First-principles data

Compound	Space group	System	Theory	Remark	Surface energy γ [J/m2]
CaTlScN2 (calcium thallium scandium nitride)	R3m, rhombohedral	(11-20) surface, film thickness 3.4 Å	rev-vdW-DF2	doubtful: it includes the strain energy of another functional's geometry	1.28
Mn-Pd-Zn compound MnPd4Zn	P2_1/m, monoclinic	(0 1 0) surface, film thickness 4.1 Å	DFT-r2SCAN	not the ground state; doubtful: it includes the strain energy of another functional's geometry	1.58
NaCl-type thorium nitride	-	(0 0 1) surface, film thickness 5.1 Å	DFT-PBEsol	-	1.41
TiNbO4 (titanium niobium oxide)	Cmmm, orthorhombic	(1 0 0) surface, film thickness 6.6 Å	DFT (LDA)	doubtful: it includes the strain energy of another functional's geometry	0.95
SrPtSi (strontium platinum silicide)	P2_13, cubic	(0 0 1) surface, film thickness 6.5 Å	DFT-PBEsol	-	1.25
BaRu2P2 (barium ruthenium phosphide)	I4/mmm, tetragonal	(1 0 1) surface, film thickness 3.8 Å	DFT-PBE	doubtful: it includes the strain energy of another functional's geometry	1.35
CuSe2 (copper diselenide)	Pnnm, orthorhombic	(1 0 0) surface, film thickness 12.4 Å	DFT-PBEsol	-	0.53
Ti2VN3 (titanium vanadium nitride)	I4/mmm, tetragonal	(0 0 1) surface, film thickness 12.5 Å	r2SCAN+rVV10	doubtful: it includes the strain energy of another functional's geometry	1.49
ordered W0.5Mo0.5Si2	Cmmm, orthorhombic	(1 0 0) surface, film thickness 11.4 Å	optB88-vdW	doubtful: it includes the strain energy of another functional's geometry	2.35
BaPSe3	P21/c	(010) surface, 12.2 Å film	MACE-MPA-0 (machine-learned potential)	-	0.33
rock-salt AgCl	Fm-3m	(001) surface, 14.0 Å film	DFT-r2SCAN	doubtful: it includes the strain energy of another functional's geometry	0.25
GaAlO3 (gallium aluminum oxide)	R-3, rhombohedral	(0001) surface, film thickness 4.4 Å	PET-OMAD-S+D3(BJ) (machine-learned potential)	-	1.61
příbramite (CuSbSe2)	Pnma	(010) surface, 10.1 Å film	DFT-PBE	-	0.21
NaLuO2 (sodium lutetium oxide)	I4_1/amd, tetragonal	(0 0 1) surface, film thickness 10.1 Å	DFT-PBE	-	0.82
Ni3Sn2Sb2	C2/m	(001) surface, 10.4 Å film	PET-OMat-S (machine-learned potential)	-	0.63
AgBiOTe	P4/nmm, tetragonal	(1 0 0) surface, film thickness 6.1 Å	SevenNet-l3i5 (machine-learned potential)	-	0.43